PbPtSe4, 2D sheet by DFT (PBE) → mean distance to the nearest neighbour 2.589 Å, height between the outermost atoms 3.096 Å, lattice constant a 3.861 Å, lattice constant b 6.760 Å, mean distance from the Pb site to its 6 nearest neighbours 2.831 Å